## oxygen interstitial close to the amorphous HfO2/amorphous In3GaZn2O8 interface, 4.3 Å from interface 2 inside amorphous In3GaZn2O8, coordinated by 1 In + 2 O in the +2 charge state and by 3 In + 1 Zn in the -2 state
r²SCAN results
remark: one site in one model; the glass itself may hold the carrier; includes a wider rearrangement of the stack; not converged with the cell's size; the same calculation in HSE06 missed its lab check
(0/-2) charge transition level above the a-In3GaZn2O8 VBM: 0.42 eV

## N on O's site with added H near the interface of amorphous Al2O3 on amorphous In3GaZn2O8, 0.1 Å into the amorphous In3GaZn2O8 from interface 1
HSE results
remark: one site in one model; a metastable level; the glass itself may hold the carrier; the passivant doesn't stay bonded at the defect; includes a wider rearrangement of the stack; its depth differs with its charge; this method missed its lab check
(+5/+4) charge transition level above the a-In3GaZn2O8 VBM: 1.94 eV